{"formula": "TiRu7", "sg": "Fm-3m", "xc": "optB86b-vdW", "remark": "doubtful: it includes the strain energy of another functional's geometry", "formation energy from the elements [eV per atom]": -0.07}
{"formula": "Ca3AsClBr2", "sg": "P4/mmm", "xc": "r2SCAN", "formation energy from the elements [eV per atom]": -2.18}
{"formula": "MgZr2Mo", "sg": "P4/mmm", "xc": "PET-MAD-S 1.6 (machine-learned potential)", "formation energy from the elements [eV per atom]": -0.03}
{"formula": "C4Cl2F6Te", "sg": "C2/c", "xc": "HSE06+D3(BJ)", "formation energy from the elements [eV per atom]": -0.86}